Computed values

Calculations on ion-pair production in the gas phase (e + RuOBr → RuBr⁺ + O⁻ + e) with CCSD(T)//ωB97X-D3(BJ) (remark: not checked against measurements; some of this molecule's thresholds have a large triples correction; a ground state's spin is unsure) yield a thermochemical threshold energy at 0 K of 11.40 eV.

Calculations on the gas-phase ion-pair formation e⁻ + Nb(O)Me2 → NbMe2⁺ + O⁻ + e⁻ with ωB97M-V//ωB97X-D3(BJ) (remark: not checked against measurements; unsure, as CCSD(T) disagrees) yield a thermochemical threshold energy at 0 K of 12.83 eV.

With LAK on r2SCAN geometries, we obtain for an In atom (neighbours O at 2.16, 2.17, 2.23, 2.25 and 2.34 Å; H at 1.84 Å; nearest metal Ga at 3.19 Å; 1.84 Å from the defect) at interstitial H (charge -1; as H on metal; nearest metals In at 1.8 Å, In at 1.9 Å, Ga at 2.7 Å, Ga at 3.2 Å and In at 3.4 Å) in amorphous In-Ga-Zn oxide (In:Ga:Zn = 2:2:1) (remark: such values missed their lab check, which had only other elements; a learned potential made the glass; usually not the lowest form at this charge; the sign means little, as η is near 1) a quadrupole coupling C_Q of ¹¹⁵In of -181 MHz and a field-gradient asymmetry η of 0.91.

With r2SCAN+rVV10//rev-vdW-DF2, we obtain for the reaction Ti(C6H6)2(g) + 1/2 [AlCl3]2(g) + 3/2 H2(g) → TiAl(s) + 2 C6H6(g) + 3 HCl(g) (remark: this method missed its lab check, putting depositions too far uphill) an electronic reaction energy of 3.15 eV, a reaction free energy with each gas at 1 bar (200 °C) of 1.78 eV, a reaction free energy with each gas at 1 bar (300 °C) of 1.50 eV and a reaction free energy with each gas at 1 bar (400 °C) of 1.22 eV.

Calculations on the gas-phase reaction MoO2Br2 + SiF(OSiH3)3 → MoO2BrF + SiBr(OSiH3)3 (second reactant: a molecular model of a fluoride; surface modeled: silica) with r2SCAN-D4//ωB97X-D3(BJ) (remark: not checked against measurements) yield a reaction enthalpy at 298 K of 63.3 kJ/mol.

With r2SCAN+rVV10, we obtain for Sr and Ge co-doped wurtzite AlN (4.17% and 4.17% of cation sites, respectively) (0 GPa, Al44Sr2Ge2N48 quasirandom supercell, single configuration) (remark: this method missed its lab check) an electromechanical coupling kt² of 6.4 %.

Calculations on a surface W atom (bonded to 10 W, and to Hf and I of the adsorbate; level with the adsorbate-free surface's top heavy atom; one of 4 alike) beside intact adsorbed HfI4 on pristine W(110) (surface coverage 0.88 nm⁻²) with r2SCAN+rVV10 (remark: partly dissociated, with a bond stretched by over 18%) yield a shortest bond length W-W of 2.68 Å, a longest bond length W-W of 3.22 Å, a bond length W-Hf (to the adsorbate) of 2.75 Å and a bond length W-I (to the adsorbate) of 2.89 Å.

Calculations on the point defect Au_{Zn} in zincite (zinc monoxide) with G0W0 from r2SCAN + r2SCAN relaxation energies (remark: spin-orbit coupling matters here, and is left out; less sure for a partly filled d or f shell; the host's gap may be too narrow; a doubtful quasiparticle; not converged with the cell's size; not checked against measurements) yield a transition level above valence band (+1/0) of 0.76 eV.

With r²SCAN, we obtain for an O atom (bonded to 1 In, 1 Ga and 1 Zn; 3.08 Å from the defect) at an O vacancy holding one H (charge +1; as H on metal; the missing O was bonded to 1 In, 1 Ga and 2 Zn; nearest metals Ga at 1.9 Å, In at 2.2 Å, Zn at 2.3 Å, Zn at 2.5 Å and Zn at 3.6 Å) in a-InGaZnO4 obtained at a quenching rate of 270 K ps⁻¹ (remark: such values missed their lab check; a learned potential made the glass; includes a lasting rearrangement of the glass; the sign means little, as η is near 1) a quadrupole coupling C_Q of ¹⁷O of 3.78 MHz and a field-gradient asymmetry η of 0.93.

Calculations on atomic O adsorbed on bare tetragonal W2N(001), of the β-Mo2N type (coverage of 0.68 nm⁻²) with vdW-DF2 (remark: the same calculation in r2SCAN+rVV10 missed its lab check; the clean slab has a lower form in this method; the surface is metastable, as it has a lower form) yield an adsorption energy (negative if bound) of -6.74 eV and an adsorption energy (against half a free O2 molecule) of -4.04 eV.

With r2SCAN+rVV10, we obtain for O-deficient, Mg-doped monoclinic ZrO2 (P21/c), 3.12% of cation sites holding Mg and 1.56% of O sites empty for charge neutrality (polar-phase (111) in-plane lattice, ε∥ = +2%, this phase in its lowest-energy epitaxial orientation, single quasirandom Zr31MgO63 supercell) a mean Born effective charge of Mg of 2.30 e, a mean Born effective charge of Zr of 5.28 e and a mean Born effective charge of O of -2.64 e.

Calculations on HfCl3 adsorbed on HfN(100) exposing both Hf and N atoms with detailed balance with unit sticking on rev-vdW-DF2 (remark: this method missed its lab check on binding energies) yield a log10 of the desorption rate constant in s⁻¹ (200 °C) of -24.0, a log10 of the desorption rate constant in s⁻¹ (300 °C) of -16.6 and a log10 of the desorption rate constant in s⁻¹ (400 °C) of -11.5.

With r2SCAN+rVV10, we obtain for HfO2, o-phase, Pbca, antipolar (in-plane cell vectors of the polar phase's (001) plane scaled by -2% biaxial strain, own orientation of lowest energy) (remark: not checked against measurements) a calculated band gap of 4.8 eV.

Calculations on the surface reaction Si2H6_ads → SiH3SiH2_ads + H_ads on Rh(111) with 6.0 × 10¹⁴ cm⁻² of preadsorbed Cl (simulation cell of 1.01 nm² in the surface plane) with harmonic transition-state theory on r2SCAN+rVV10//rev-vdW-DF2 (remark: the same calculation in rev-vdW-DF2 missed its lab check on clean surfaces' barriers; a bond is so stretched that an adsorbate may be little more than its pieces; an adsorbed state may be short-lived; the saddle has no imaginary mode on a rigid slab; the saddle is mainly another motion than the bond's breaking; the slab's lower magnetic state isn't used) yield a log10 of the backward rate constant in s⁻¹ (300 °C, per site at unit coverages) of -17.5.

With r²SCAN, we obtain for the point defect Mn_{i} in diamond cubic elemental silicon (total magnetic moment 4 μB for q = +1 and 3 μB for q = 0) (remark: from an extrapolated curve; such barriers missed their lab check, and real ones can be far lower) a classical capture barrier from the configuration-coordinate curves (electron capture at charge +1) of 0.21 eV and a classical capture barrier from the configuration-coordinate curves (hole capture at charge 0) of 0.60 eV.

Calculations on a 2-atom Co cluster on Ru(0001), with a full layer of H in fcc hollows (lowest form found, including any reaction with the surface) with r2SCAN+rVV10 (remark: this method missed its lab check; it reacts with the surface, and a lower structure may well be missing; the reference is hcp Co, though this method puts fcc lower) yield an energy per atom relative to the bulk metal of 1.08 eV.